- α-AlF$_3$ (11$\bar{2}$0), ligand transfer F* + HI → I* + HF, which hands I to a top Al atom (originally bonded to 5 F), A = 1.39 nm² per surface cell: RPBE//r2SCAN+rVV10 (remark: r2SCAN+rVV10 missed its lab check on barriers; a more strongly bound state lies off this path) effective activation energy E$_a$,eff (largest uphill climb from any state to a later one, desorption included) 0.61 eV